Simulation summary

orthorhombic Lu2Zn3Si (Fmmm, No. 69), lattice parameters set to Sc2Zn3Si values by DFT-r2SCAN → ⟨dNN⟩ 2.590 Å, mean bond length between the Lu site and its 14 nearest neighbours 2.977 Å
tetragonal BaLu2PdO5 (P4/mbm, No. 127) by DFT-HSE06 → density 9.262 g cm⁻³, ⟨dNN⟩ 2.179 Å, unit-cell parameter a 6.438 Å, c lattice constant 5.828 Å, mean bond length between the Lu site and its 8 nearest neighbours 2.377 Å
trigonal TaMoCo (P3m1, No. 156) by EAM (force field) → min. optical phonon freq. at Γ (imag. as negative) 39.52 cm-1
β-MoSi2 (P6222), +3% uniaxial strain along [0001], other dimensions held by SevenNet-0 (machine-learned potential) → strain-induced change in total energy 8.097 meV atom⁻¹, uniaxial tensile stress (negative in compression) 5.971 GPa